{"formula": "CrZn12", "sg": "Im-3", "xc": "SevenNet-l3i5 (machine-learned potential)", "remark": "not the ground state", "lowest zone-center optical phonon frequency (negative if imaginary) [cm-1]": 58.97}
{"formula": "Al2In", "sg": "No. 164", "case": "biaxial ε_∥ = -2%, (0001) plane", "xc": "PET-MAD-S 1.6 (machine-learned potential)", "lowest zone-center optical phonon frequency (negative if imaginary) [cm-1]": 45.00}
{"formula": "Mg2NCl", "sg": "No. 166", "xc": "r²SCAN", "lowest zone-center optical phonon frequency (negative if imaginary) [cm-1]": 93.01}
{"formula": "PbV2BaO6", "sg": "No. 123", "xc": "SevenNet-l3i5 (machine-learned potential)", "lowest zone-center optical phonon frequency (negative if imaginary) [cm-1]": -150.3}